First-principles data

Crystal & Space group & System & Method & Remark & Result \\
\hline
zinc silicon nitride (ZnSiN2) & R3m & at 15 GPa & r²SCAN & - & harmonic mean of the directional hole effective masses 0.741 m_e \\
Ge2Y2Te5 & P-3m1 & -1.5% uniaxial strain along [1-100], other dimensions held & rev-vdW-DF2 & - & harmonic mean of the directional hole effective masses 0.445 m_e; E(ε) − E(0) 1.598 meV atom⁻¹; applied uniaxial stress (σ > 0 for tension) -1.089 GPa \\
MoSnNa2O6 & R-3 & - & GGA-PBE & - & harmonic mean of the directional hole effective masses 3.047 m_e; Voigt–Reuss–Hill shear modulus 51.14 GPa; E_VRH 135.2 GPa; c11 230.5 GPa; c12 81.79 GPa \\
TaScBa2O6 & P4/mmm & -3.6% biaxial strain in the (001) plane, other dimensions held & r²SCAN & doubtful & harmonic mean of the directional hole effective masses 1.604 m_e \\
Ga2AlN3 & P63mc & -3% biaxial strain in the (10-10) plane, other dimensions held & GGA-PBEsol & - & harmonic mean of the directional hole effective masses 0.620 m_e; E(ε) − E(0) 31.14 meV atom⁻¹; mean in-plane stress (negative in compression) -15.74 GPa \\
H2HgGeO4 & Pmc2_1 & - & GGA-PBEsol & - & harmonic mean of the directional hole effective masses 1.690 m_e \\
AlInCu2Se4 & P-3m1 & +2.25% uniaxial strain along [11-20] & GLLB-SC & - & harmonic mean of the directional hole effective masses 0.654 m_e \\
Zn3HgS4 & P3m1 & -0.75% biaxial strain in the (0001) plane & LDA & - & harmonic mean of the directional hole effective masses 0.372 m_e \\